K3O [P63/mcm] by r2SCAN+rVV10 => net magnetic moment 0.00 μB per atom